Calculated properties

With r2SCAN ΔSCF on r2SCAN+rVV10 geometries, we obtain for a C atom (in C6H17N2OZr; bonded to 3 H and N; C-N 1.45 Å) of the adsorbed product of the step O-Zr(NEtMe)3* + H2O → O-Zr(NEtMe)2(OH)* + HNEtMe (earlier: Zr(NEtMe)4 binds at O-H and loses NEtMe as HNEtMe) on α-cristobalite SiO2(101) with 4.9 single silanols per nm² (coverage 0.61 per nm²) (remark: not checked against measurements; the product may have lower forms) a core-electron binding-energy shift, C 1s, relative to C bonded to 3 H and N in Zr(NEtMe)4 gas, averaged over 4 such sites of 0.36 eV, an initial-state part of the C 1s shift (relative to C bonded to 3 H and N in gaseous Zr(NEtMe)4, a mean over 4 such atoms) of 0.68 eV and a final-state (screening) part of the C 1s shift (relative to C bonded to 3 H and N in gaseous Zr(NEtMe)4, a mean over 4 such atoms) of -0.32 eV.
Calculations on a C atom (in C4H10O3P; bonded to 2 H and 2 C; one of 2 alike) of reacted BuPO3H2 (split into C4H10O3P (on Zr) and H (on O)) on hydroxylated m-ZrO2(-111) at a bridging OH coverage of 4.5 nm⁻² (adsorbate coverage of 0.75 per nm²) with PBEsol ΔSCF on r2SCAN+rVV10 geometries (remark: not checked against measurements; other products may be lower) yield a core-level C 1s binding-energy shift (relative to C bonded to 2 H and 2 C in gaseous BuPO3H2, a mean over 2 such atoms) of -0.84 eV.
Calculations on a C atom (bonded to 3 H and N; one of 8 alike) of intact adsorbed Zr(NMe2)4 on fluorinated monoclinic HfO2(-111), with 18.3 F per nm² (coverage 0.76 per nm²) with r2SCAN ΔSCF on r2SCAN+rVV10 geometries (remark: not checked against measurements; the surface is metastable, as it has a lower form; a bond of the surface opens) yield a C 1s CLS relative to gas-phase Zr(NMe2)4 reference (C bonded to 3 H and N, mean over 8 atoms) of 1.37 eV, an initial-state part of the C 1s shift (relative to C bonded to 3 H and N in gaseous Zr(NMe2)4, a mean over 8 such atoms) of 2.16 eV and a ΔE_FS(C 1s) relative to C bonded to 3 H and N in gaseous Zr(NMe2)4, averaged over 8 such atoms of -0.79 eV.
Calculations on a C atom (in C2H5Al; bonded to 2 H, C and Al) of the adsorbed product of the step O-H* + O-AlEt2* → (O)2AlEt* + C2H6 (earlier: AlEt3 monomer binds at O-H and loses Et as C2H6) on hydroxylated α-Al2O3(0001) surface with 15.3 bridging OH groups per nm² (adsorbate coverage of 0.73 per nm²) with r2SCAN ΔSCF on r2SCAN+rVV10 geometries (remark: not checked against measurements; the product may have lower forms) yield a ΔE_B(C 1s) with C bonded to 2 H, C and Al in gas-phase AlEt3 as zero of -1.56 eV and an initial-state contribution to the C 1s core-level shift relative to C bonded to 2 H, C and Al in gaseous AlEt3 of -0.94 eV.